r²SCAN+rVV10 run on α-cristobalite SiO2(101) with 4.9 single silanols per nm², reaction O-Si(SiCl3)Cl2* + tBuOH → O-Si(SiCl3)Cl(OtBu)* + HCl (co-reactant's ligand exchange; following O-H* + Si2Cl6 → O-Si(SiCl3)Cl2* + HCl; the grafted Si is bonded to one O of the surface; SiCl3 = trichlorosilyl), 1.63 nm² cell finished: zero-point correction to the activation barrier (from the adsorbed state) = -0.02 eV, zero-point correction to the transition-state energy (relative to the separated reactants) = 0.02 eV, zero-point correction to the adsorption energy before reaction = 0.04 eV, zero-point correction to the reaction energy (from the separated reactants to the separated products) = -0.12 eV
r²SCAN+rVV10 run on otherwise clean silicon (001)-(2×1) surface, reaction SiHCl2* → SiHCl* + Cl* (decomposition of an adsorbed fragment; the group's Cl moves to a surface Si atom that is bonded to its site, and its Si atom bonds to a surface Si atom that is bonded to its site) at neighbouring atoms of two dimers in one row (Si-SiHCl2 and Si-H), 2.36 nm² cell (remark: the reference surface isn't in its lowest form; the reference surface relaxed to a lower form) finished: zero-point correction to the activation barrier = -0.03 eV, zero-point correction to the reaction energy = 0.00 eV